Calculated properties

compound & symmetry & case & method & remark & result \\
\hline
sapphire (aluminum oxide) & - & substitutional molybdenum impurity at the aluminum site (Mo$_{\mathrm{Al}}$), net spin 2 μB at charge +1 and 3 μB at charge 0 & HSE06 & - & generalised configuration coordinate offset ΔQ between the +1 and 0 charge states 0.90 amu^½ Å; largest shift in atomic position between the relaxed +1 and 0 charge states 0.08 Å \\
Ga on Al's site near the interface of Al2O3 on Al0.25Ga0.75N(0001) & - & 4.8 Å into the amorphous Al2O3 from interface 1, the Ga face, (0001), of Al0.25Ga0.75N against Al2O3, at a site bonded to 4 O & HSE06 & one site in one model; one charge is only metastable; the glass itself may hold the carrier; this method missed its lab check; includes rebonding & mass-weighted structural difference between the equilibrium geometries in charge states 0 and -2 13.1 amu^½ Å \\
the gas-phase oxidative addition CuCp + CH3OH → CuH(CH3O)Cp & - & - & ωB97X-D3(BJ) & a species has a lower, rearranged form & Cu Hirshfeld charge (product) 0.53 e \\
Si0.5Ge0.5(100)-(2×1), with one H on each dimer atom & - & etch step (*Ge)(*Si)Ge(OH)2 + H2O(g) → (*Si)Ge(OH)3 + *GeH (H2O breaking the Ge-Ge back bond; once the site has reacted with 1 H2O), at the Ge that starts bonded to O at 1.79, O at 1.80, Si at 2.40 and Ge at 2.44 Å, whose 2.44 Å bond breaks, 1.22 nm² cell & r2SCAN+rVV10 & not checked against measurements; one random arrangement of the alloy & energy change on adsorption of the intact reactant (negative if bound) -0.52 eV; energy change on forming the product from the separated reactants 0.23 eV \\
Ru_6/NH-TiN(111) (full NH layer on the next N sites) & - & - & r2SCAN+rVV10 & an idealized termination; this method missed its lab check; reactions weren't searched for, so a lower one may exist & energy of the configuration with broken surface bonds relative to the lowest-energy intact one -3.96 eV \\
CH$_{3}$OH adsorbed on the (10-15) surface of ruthenium precovered with 0.6 p-cymene per nm² & - & 1.69 nm² cell, cymene: p-cymene & optB88-vdW//rev-vdW-DF2 & the same calculation in rev-vdW-DF2 missed its lab check on clean surfaces; the search may have missed a lower arrangement of the layer & adsorption energy ΔE$_{ads}$ (exothermic negative) -0.99 eV \\
molybdenite (molybdenum disulphide) & P6$_{3}$/mmc & titanium–oxygen defect pair (Ti$_{\mathrm{Mo}}$–O$_{\mathrm{S}}$), 2H polytype, at the measured lattice, charge 0, Cs symmetry, local vibrational mode: the highest of 4 & PBEsol & - & harmonic vibrational wavenumber 549 1/cm \\
Nb in place of one Al atom 4.3 Å below the Al/Rh-terminated RhAl(110) surface & - & - & r2SCAN+rVV10 on rescaled rev-vdW-DF2 geometries & the same calculation in rev-vdW-DF2 missed its lab check on pure metals & E$_{f}$(Nb_Al) with respect to solid Nb and Al 1.95 eV \\
S diffusion into the Al-terminated γ-TiAl(110) surface & - & indices of the four-atom cell, 1.5 S atoms/nm², from its most stable site on the surface to that up to 2.15 Å deep & rev-vdW-DF2 & not checked against measurements; the saddle leads to a state with a displaced host atom & E$_{a}$ (overall, without ZPE) 2.98 eV; zero-point energy correction to the barrier 0 eV; kinetic prefactor (300 °C) 2.7e+12 s⁻¹ \\
non-crystalline In-Ga oxide of metal composition In:Ga = 1:1 & - & O atom (neighbours Ga at 1.86 Å (which has 4 O), In at 2.19 Å (5 O), In at 2.21 Å (6 O), In at 2.45 Å (6 O); 2.72 Å from the defect) at interstitial H (charge -1; as H on metal; nearest metals In at 1.8 Å, In at 2.1 Å, In at 3.1 Å, Ga at 3.3 Å and Ga at 3.3 Å) & r²SCAN & such values missed their lab check; a learned potential made the glass; usually not the lowest form at this charge; includes a lasting rearrangement of the glass & NQCC C_Q for ¹⁷O -3.80 MHz; η (EFG) 0.49 \\
amorphous InGaZnO4 of low density (5.24 g/cm³) & - & In atom (bonded to 5 O; to 6 O without the defect; 2.06 Å from the defect) at an O vacancy with one H 2.5 Å away (charge -1; as H on metal; the missing O was bonded to 2 In and 2 Zn; the metals nearest to the vacant site are In at 1.7 Å, Zn at 1.8 Å, In at 2.1 Å, Zn at 2.3 Å and Ga at 3.4 Å) & r²SCAN & such values missed their lab check, which had only other elements; a learned potential made the glass; it may ionize in a larger cell; metals trap two of the electrons, and in HSE06 such forms are almost never as stable as charge +1 & indium-115 quadrupolar coupling C_Q -221 MHz; η (EFG) 0.72 \\
bulk InSb (F-43m) in which 3.12% of the indium sites are occupied by magnesium (impurity density 4.5×10²⁰ cm⁻³) & - & periodic array of neutral dopants, at the undoped r2SCAN+rVV10 lattice, no spin-orbit coupling & HSE06 on r2SCAN geometries & not checked against measurements & VBM shift upon doping, with host-core alignment 0.044 eV; Bloch character retained by the valence band edge 99 %; Mg contribution to the valence band maximum 0.2 %; CBM energy of the doped crystal relative to the pristine CBM, after alignment at the host cores 0.090 eV; retained spectral weight at the conduction band minimum (CBM) 96 %; percentage contribution of magnesium to the conduction band minimum (CBM) 0.3 % \\
aqueous conversion of [Te(PO4)(OH)5]²⁻ (octahedral, singlet, ligand bound by 1 phosphoryl O) to [TeO(HPO4)(OH)4]²⁻ (octahedral, singlet, ligand bound by 1 phosphoryl O, protonated at phosphoryl O) & - & balanced by liquid water; ligand, in any protonation state: phosphate & ωB97M-V/SMD//B3LYP-D4 with no outer waters & not checked against measurements & change in standard Gibbs free energy at 25 °C -7.4 kJ/mol \\
amorphous In-Ga-Zn oxide (In:Ga:Zn = 2:3:1) & - & O atom (bonded to 3 Ga at 1.84 to 2.32 Å), defect-free, quenched sample 4 & r2SCAN with semicore states & such values missed their lab check; a learned potential made the glass & NQCC C_Q for ¹⁷O 4.96 MHz \\
gallium nitride & - & molybdenum at an interstitial site (Mo$_{\mathrm{i}}$), charge +1, spin 1/2, about C3v symmetry, nucleus: Ga with 4 N at 1.93 to 1.95 Å, 3.78 Å from the atom with the most spin, mean of 3 alike & r2SCAN on HSE06 geometries & the sign means little, as η is near 1 & ⁶⁹Ga nuclear quadrupole coupling eQV_zz/h 2.43 MHz \\
SiH$_{3}$Cl* → SiH$_{2}$Cl* + H* on Ni/Si-terminated NiSi(111) with 1.9 Cp/nm² preadsorbed & - & 1.54 nm² cell & rev-vdW-DF2 & this method missed its lab check on clean surfaces' barriers; the surface itself rearranges & transition-state energy relative to the separately adsorbed products 1.41 eV; TS energy vs. gas-phase reactant -0.25 eV \\
4H-silicon carbide & P6$_{3}$mc & phosphorus–magnesium defect pair (P$_{\mathrm{C}}$–Mg$_{\mathrm{Si}}$), 4H polytype, charge +1, nearly C3v symmetry, local vibrational mode: the highest of 3, mostly of atoms other than the defect's Mg, 2-fold degenerate, in a phonon gap & RPBE at r2SCAN's lattice & its lab check passed, but had no case like this; the ground state's spin is unsure & harmonic frequency calculated in the 96-atom host supercell with one k-point 703 1/cm \\
amorphous indium gallium zinc oxide with an atomic ratio of In:Ga:Zn = 1:3:2 & - & Ga atom (bonded to 4 O; 3.83 Å from the defect) at an O vacancy (charge 0; the missing O was bonded to 1 In and 2 Zn; nearest metals Zn at 1.8 Å, In at 1.8 Å, Zn at 1.8 Å, In at 3.4 Å and In at 3.4 Å) & r²SCAN & such values missed their lab check; a learned potential made the glass & ⁷¹Ga quadrupole coupling C_Q (eQV_zz/h) 10.0 MHz; η (EFG) 0.42 \\
Ir(111), with a quarter layer of O in fcc hollows (2×2) & - & C atom (bonded to 3 H and N; C-N 1.45 Å) of intact adsorbed AlH3(NMe3), coverage 0.98 per nm² & r2SCAN on r2SCAN+rVV10 geometries & at best metastable, as a reacted form is lower & Bader charge on C in the ground state 0.32 e; q$_{Bader}$(C) with the core hole (hole charge included) -0.79 e; Bader electrons gained by the adsorbate upon core-hole creation (overestimates the charge transfer) 0.36 \\
amorphous indium gallium zinc oxide with an atomic ratio of In:Ga:Zn = 3:2:1 & - & Zn atom (bonded to 5 O; 3.72 Å from the defect) at an O vacancy holding one H (charge -1; as H on metal; the missing O was bonded to 2 In, 1 Ga and 1 Zn; nearest metals Ga at 1.6 Å, In at 2.1 Å, In at 2.2 Å, Zn at 2.9 Å and Zn at 3.0 Å) & HSE06 on r2SCAN geometries & such values missed their lab check; a learned potential made the glass; it may ionize in a larger cell; metals trap two of the electrons, and in HSE06 such forms are almost never as stable as charge +1 & ⁶⁷Zn quadrupole coupling constant (C_Q) 7.0 MHz \\
atomic I adsorbate on Si-terminated t-WSi$_{2}$(112) with 14.5 preadsorbed Si/nm² & - & 1.24 nm² cell & rev-vdW-DF2 & this method missed its lab check on clean surfaces; the search may have missed a lower arrangement of the layer & adsorption energy ΔE$_{ads}$ (exothermic negative) -2.78 eV; coverage-induced change in adsorption energy from the clean surface (positive if weaker) -0.03 eV \\
amorphous In-Zn oxide (In:Zn = 1:1) & - & Zn atom (bonded to 4 O; to 5 O without the defect; 2.58 Å from the defect) at an O vacancy holding two H (charge +2; as one H on metal and a hydroxyl; the missing O was bonded to 2 In and 2 Zn; nearest metals Zn at 1.9 Å, In at 2.1 Å, Zn at 2.6 Å, In at 3.0 Å and In at 3.6 Å) & r²SCAN & not checked against measurements; a learned potential made the glass; without the cell's charged background, about 0.2 eV higher per unit of positive charge; with the core hole its sign may differ & initial-state Zn 1s core-level shift (CLS) from the mean Zn binding energy in the defect-free film 0.23 eV; initial-state Zn 1s core-level shift (CLS) from the same atom's binding energy in the pristine structure 0.07 eV \\
gaseous PdCp(OH) & - & name: (cyclopentadienyl)(hydroxo)palladium & G0W0@ωB97X-D3(BJ)//ωB97X-D3(BJ) & not checked against measurements; a ground state's spin is unsure & vertical ionization energy from occupied level 1 (counted from the HOMO, degenerate levels as one) 7.8 eV; vertical ionization energy from occupied level 2 (counted from the HOMO, degenerate levels as one) 9.0 eV; vertical ionization energy from occupied level 3 (counted from the HOMO, degenerate levels as one) 9.0 eV; vertical ionization energy from occupied level 4 (counted from the HOMO, degenerate levels as one) 9.8 eV; vertical ionization energy from occupied level 5 (counted from the HOMO, degenerate levels as one) 9.8 eV; vertical ionization energy from occupied level 6 (counted from the HOMO, degenerate levels as one) 10.0 eV \\
bond scission in adsorbed HfNCl$_{3}$ yielding HfCl$_{3}$* + N* on the Hf/N termination of HfN(100) & - & - & harmonic transition-state theory on r2SCAN+rVV10//rev-vdW-DF2 & the same calculation in rev-vdW-DF2 missed its lab check on barriers; the saddle has no imaginary mode on a rigid slab; the barrier may be too low, as DFT didn't follow the whole path & log₁₀ of the forward rate constant k$_{f}$ (s⁻¹) at 200 °C -29.9; log₁₀ of the forward rate constant k$_{f}$ (s⁻¹) at 300 °C -22.5; log₁₀ of the forward rate constant k$_{f}$ (s⁻¹) at 400 °C -17.2; log10 of the reverse rate constant in s⁻¹ at 300 °C, per site at unit coverages 2.1 \\
the reaction Al(CH3)2Cl* → Al(CH3)Cl* + CH3* on Al/Sc-terminated Al3Sc(111) precovered with 8.6 CH3 per nm² & - & 1.16 nm² cell & RPBE//rev-vdW-DF2 & the reactant is unbound in this method, so this means little & activation energy (E$_{a}$) relative to the adsorbed reactant state 2.91 eV \\
migration of the F atom deeper into PtSi at its Si-terminated (011) surface & - & axes b < a < c, 1.3 F atoms/nm², from its most stable site on the surface to that up to 2.37 Å deep & BEEF-vdW on rescaled rev-vdW-DF2 geometries & not checked against measurements; the saddle leads to a state with a displaced host atom & E$_{a}$ (overall, without ZPE) 4.39 eV \\
threefold-coordinated Si with two O and one Si neighbours and an unpaired dangling bond, near the SiO$_{2}$/Si(110) interface & - & 1.4 Å into the amorphous SiO2 from interface 1, total charge 0, reaction: Si-H + NH3 → Si-NH2 + H2 & RPBE & one path at one site in one model; an end point may not be fully relaxed; not checked against measurements & final-state energy relative to the isolated neutral passivated site and gas-phase NH$_{3}$ 0.43 eV \\
amorphous In-Zn oxide (In:Zn = 2:1) & - & In atom (bonded to 4 O; to 5 O without the defect; 2.24 Å from the defect) at an O vacancy (charge 0; the missing O was bonded to 3 In and 1 Zn; nearest metals In at 1.2 Å, In at 2.2 Å, In at 2.4 Å, Zn at 2.6 Å and In at 3.6 Å) & LAK on r2SCAN geometries & such values missed their lab check, which had only other elements; a learned potential made the glass; it may ionize in a larger cell & indium-115 quadrupolar coupling C_Q -183 MHz \\
Cu2Al3 & P-3m1 & free-standing 1.23 nm thick (11-20) film, 6 atomic layers & r²SCAN & this method missed its lab check on elements' work functions & work function 4.56 eV \\
fragmentation of adsorbed Al(CH$_{2}$CHCH$_{2}$)(CH$_{3}$) into Al(CH$_{2}$CHCH$_{2}$) and CH$_{3}$ adspecies on Al-terminated Ni$_{2}$Al$_{3}$(10-11) & - & - & RPBE//rev-vdW-DF2 & the barrier may be too low, as DFT didn't follow the whole path & activation energy (E$_{a}$) relative to the adsorbed reactant state 0.73 eV \\
amorphous In-Ga-Zn oxide (In:Ga:Zn = 5:1:6) & - & In atom (bonded to 6 O at 2.12 to 2.26 Å), defect-free, quenched sample 7 & LAK on r2SCAN geometries & such values missed their lab check, which had only other elements; a learned potential made the glass & indium-115 quadrupolar coupling C_Q -119 MHz \\
m-hafnia & - & lanthanum–carbon defect pair (La$_{\mathrm{Hf}}$–C$_{\mathrm{O}}$), on the O site with 4 Hf neighbours at a mean 2.20 Å, net spin 0 μB at charge -1 and 1 μB at charge -2, in a metastable form at charge -1 & r²SCAN & a lower electronic state was found; the host also self-traps holes; such barriers missed their lab check, and real ones can be far lower & height of the crossing point above the initial-state minimum in the configuration coordinate diagram, hole capture at q = -2 0.48 eV; Marcus barrier for hole capture in charge state -2 0.40 eV \\